Simulation summary

Crystal & Symmetry & System & Theory & Result \\
\hline
Ba4Pt intermetallic & Pm-3m, cubic & (001) biaxial strain, ε = +1.5% & r²SCAN+rVV10 & DOS within ~0.2 eV of EF 0.745 states/eV per atom; energy difference ΔE with respect to the unstrained lattice 2.643 meV/atom; mean biaxial stress (tension positive) 0.539 GPa \\
NbCr4Mo2 intermetallic & R-3m, rhombohedral & - & r2SCAN meta-GGA & cell volume per atom 13.6 A^3/atom \\
silver copper sulfide (Ag2CuS2) & P21/c, monoclinic & at a pressure of 8 GPa & DFT (PBEsol) & cell volume per atom 15.5 A^3/atom \\
CsAgRuCl6 & P312 & - & r²SCAN+rVV10 & net magnetic moment μ 0.22 μ_B/atom \\